{"compound": "LaTaGe (100) surface", "space_group": "P4/nmm", "system": "8.1 Å thick layer", "method": "BEEF-vdW", "E_vac − EF [eV]": 3.47}
{"compound": "TaRu (100) surface", "space_group": "Cmmm", "system": "12.2 Å thick layer", "method": "GGA-PBEsol", "E_vac − EF [eV]": 4.49}
{"compound": "TmSb (001) surface", "space_group": "Fm-3m", "system": "12.2 Å thick layer", "method": "PBEsol+U+SOC", "remark": "doubtful: the run may have ended in a false, metastable or unconverged electronic or spin state", "E_vac − EF [eV]": 4.25}
{"compound": "CaNiRuGe2", "space_group": "I-4m2", "system": "(100) surface, 6.0 Å film", "method": "vdW-DF3-opt2", "E_vac − EF [eV]": 4.37}